[rev-vdW-DF2] Ti(HBr)(NH2)Br on the mixed nitrogen/titanium-terminated TiN (100) surface (remark: some starts fell apart, so it may be short-lived): shortest Ti-N distance (adsorbate Ti, surface N) = 1.92 Å, shortest Ti_ads–Ti_surf distance = 2.78 Å, shortest Br-Ti distance (adsorbate Br, surface Ti) = 2.81 Å, shortest N-Ti distance (adsorbate N, surface Ti) = 2.22 Å, max. Ti-Br bond length (adsorbate) = 2.61 Å, Br–H bond distance in the adsorbate = 1.56 Å